formula, space group, case, theory, surface energy σ [J m⁻²]
MgZn2SSe2, "Imm2, orthorhombic", "(100) face, film 9.9 angstroms in thickness", hybrid DFT (HSE06), 0.41
Sr2Ag, I4/mcm, "(101) surface, 15.8 Å film", PET-MAD-S 1.6 (machine-learned potential), 0.45